First-principles data

NbIr5Ga4 (space group P4/mmm); r2SCAN; shortest Ir–Ga distance: 2.59 Å; shortest Nb–Ir distance: 2.83 Å
KLi2AgI4 (space group I-42m); r2SCAN+rVV10; shortest Ag–I distance: 2.82 Å; shortest Li–I distance: 2.85 Å; shortest K–I distance: 3.46 Å
orthorhombic GaNi₁₄Rh (space group Amm2); r2SCAN; Ni–Ni nearest-neighbor distance: 2.45 Å; shortest Rh–Ga distance: 2.48 Å
orthorhombic Ag₃F₂O (space group Pnma); r2SCAN; shortest Ag–O distance: 2.17 Å; shortest Ag–F distance: 2.29 Å